Computed values

Ti4SnC2P (P-6m2)
functional: r2SCAN+SOC
density of states within about 0.4 eV of the Fermi level: 0.368 states/eV per atom

TiMoSi (P-62m)
functional: DFT (PBEsol)
bulk modulus: 198 GPa

Rb2MgMnF6 (Fm-3m), Ca substituting for Mg, 1 in 4
functional: DFT (PBEsol)
net spin moment of the cell: 20 μB
largest spin moment on one atom: 4.370 μB

ReSTe (P-1), 2D sheet, 3 layers
functional: revTPSS
ionization energy: 5.00 eV